Formula; System; Method; Remark; Log10 of the rate constant of crossing the barrier in s⁻¹ (from the adsorbed state, 300 °C); Log10 of the rate constant of crossing the barrier in s⁻¹ (from the adsorbed state, 400 °C)
α-cristobalite SiO2(101) with 4.9 Q3 silanols (single Si-OH) per nm²; "reaction O-Mg(EtCp)* + O3 → O-Mg(EtCpO3)* (oxidant's insertion; following O-H* + Mg(EtCp)2 → O-Mg(EtCp)* + EtCpH; the grafted Mg is bonded to one O and one OH of the surface), 1.63 nm² slab cell"; transition-state theory on rev-vdW-DF2//r2SCAN+rVV10; "not checked against measurements; one determinant describes ozone poorly"; 7.8; 8.3